DFT results

According to DFT (r2SCAN), BAlAs₂ in #25 (+3% biaxial strain in the (001) plane) has a softest optical mode frequency at q = 0 (negative if unstable) of 84.81 1/cm.
At the hybrid DFT (HSE06) level, Sr2InO3F in P4/nmm shows a softest optical mode frequency at q = 0 (negative if unstable) of -55.48 1/cm.
At the TASK level, CsKO in #160 shows a me* of 0.55 m0.
At the DFT-PBEsol level, ordered Sn₀.₃₇₅Si₀.₆₂₅ in #121 shows an elastic modulus C13 of 48.10 GPa, an elastic modulus C33 of 109.6 GPa, an elastic modulus C44 of 52.52 GPa, a νH of 0.243, a Vickers hardness (empirical model) of 6.424 GPa and a speed of sound (longitudinal, polycrystalline) of 5.511 km/s.